DFT (r2SCAN) predicts that O_i in amorphous InGaZnO4 with a low mass density of 5.53 g/cm³ (Q = -1, O coordination: 1 × Ga at 1.96 Å, 2 × In at 2.05, 2.14 Å) (remark: a learned potential made the glass; a lower form of another sort isn't counted) has a Bader charge of that O of -1.22 e.